Computed values

Formula	Space group	Functional	Remark	Energy relative to the Cmc21 structure [meV/atom]
BiPd	R-3m, No. 166	PW91	doubtful: it includes the strain energy of another functional's geometry	142.0